Formula & Case & Method & Remark & Transition-state energy relative to that on the clean surface, both referenced to the gas phase [eV] \\
\hline
the reaction (CH3)2NNH2* → CH3N(CH2)NH2* + H* on Ru(0001) precovered with 1.3 dmbd per nm² & 1.59 nm² cell, dmbd: 2,3-dimethylbutadiene & r²SCAN+rVV10//rev-vdW-DF2 & the same calculation in rev-vdW-DF2 missed its lab check on clean surfaces' barriers; the clean surface's cell may differ in width & 0.47 \\
reaction Rh(MeCp)(chd)* → Rh(MeCp)* + chd* on Rh(211) precovered with 7.9 NH per nm² & 1.78 nm² cell, chd: 1,3-cyclohexadiene & RPBE//rev-vdW-DF2 & DFT didn't follow the whole path; it binds differently on the clean surface; the clean surface's value is doubtful & 2.82 \\
MoOCl4(a) → MoCl4(a) + O(a) on the Mo(321) surface with a preadsorbed chlorine density of 7.2 atoms/nm² & 1.11 nm² of surface per periodic cell & optB88-vdW//rev-vdW-DF2 & the same calculation in rev-vdW-DF2 missed its lab check on clean surfaces' barriers; the layer rearranges into a higher form than its reference, and a lower one may exist; the clean surface's value is doubtful; further bonds break past the saddle & 4.02 \\